DFT results

orthorhombic MgHgTe2 (Pmn21, No. 31), -1.5% [010] uniaxial strain | PBEsol+D3 | calculated bandgap 0.71 eV
orthorhombic CoPtGeSi (Pmc21, No. 26), [001]–[100] shear strain: +5.4% | DFT-PBEsol | calculated bandgap 0.00 eV
rhombohedral KNaBeGeBr6 (R3, No. 146), constrained to the KNaBeGeCl6 lattice | DFT-PBEsol | calculated bandgap 2.95 eV
orthorhombic cadmium metagermanate (CdGeO3) (Pnma, No. 62), constrained to the CdSnO3 lattice | DFT-HSE06 | calculated bandgap 1.38 eV
tetragonal LaIrAl6 (P4/mmm, No. 123) | DFT-r2SCAN | calculated bandgap 0.00 eV
ZrSe3 (P21/m), +1.6% uniaxial strain along [001] | HSE12s | calculated bandgap 1.16 eV [experiment: unstrained ZrSe3 (ZrSe3 type, P21/m): optical gap = 1.25 eV]
C10H12O8 (P-1), at 1 GPa | r2SCAN50 | calculated bandgap 7.75 eV
monoclinic K2CdCl4 (C2/m, No. 12) | DFT-PBEsol | calculated bandgap 3.55 eV